{"compound": "RhPtCuIn", "space_group": "F-43m", "method": "r2SCAN", "dNN(Pt–Cu) [Å]": 2.69, "dNN(Rh–Cu) [Å]": 2.69, "dNN(Rh–In) [Å]": 2.69}
{"compound": "BeCa2Ge2O7", "space_group": "P-421m", "method": "r2SCAN", "dNN(Be–O) [Å]": 1.64, "dNN(Ge–O) [Å]": 1.73, "dNN(Ca–O) [Å]": 2.38}
{"compound": "Ga2Co3La", "space_group": "P6/mmm", "method": "r2SCAN", "dNN(Co–Ga) [Å]": 2.45, "dNN(La–Ga) [Å]": 3.11}
{"compound": "Al2AgMg6", "space_group": "P-62m", "method": "r2SCAN", "dNN(Mg–Ag) [Å]": 2.79, "dNN(Mg–Al) [Å]": 2.90}
{"compound": "Fe3OF7", "space_group": "Cc", "method": "r2SCAN+U", "dNN(Fe–O) [Å]": 1.89, "dNN(Fe–F) [Å]": 1.92}
{"compound": "Pt2Eu5", "space_group": "C2/c", "method": "r2SCAN", "dNN(Eu–Pt) [Å]": 2.96}
{"compound": "CuPt2Co", "space_group": "P4/mmm", "method": "r2SCAN", "dNN(Co–Pt) [Å]": 2.63, "dNN(Pt–Cu) [Å]": 2.66}
{"compound": "Ta2CrSe6", "space_group": "C2/m", "method": "r2SCAN+rVV10", "dNN(Ta–Se) [Å]": 2.50, "dNN(Cr–Se) [Å]": 2.53}
{"compound": "RuAgLi2Cl8", "space_group": "P2/m", "method": "r2SCAN", "dNN(Ru–Cl) [Å]": 2.32, "dNN(Ag–Cl) [Å]": 2.43, "dNN(Li–Cl) [Å]": 2.43}
{"compound": "AuV8Nb3", "space_group": "P3m1", "method": "r2SCAN", "nearest-neighbour spacing d(V–V) [Å]": 2.46, "dNN(Nb–V) [Å]": 2.91, "dNN(V–Au) [Å]": 2.91}
{"compound": "Cs4US8C8N8", "space_group": "P4/n", "method": "r2SCAN+rVV10", "dNN(C–N) [Å]": 1.18, "dNN(C–S) [Å]": 1.61, "dNN(U–N) [Å]": 2.41, "dNN(Cs–N) [Å]": 3.25}
{"compound": "Rh6ScSb4", "space_group": "P-6m2", "method": "r2SCAN", "dNN(Rh–Sb) [Å]": 2.53, "dNN(Sc–Sb) [Å]": 3.15}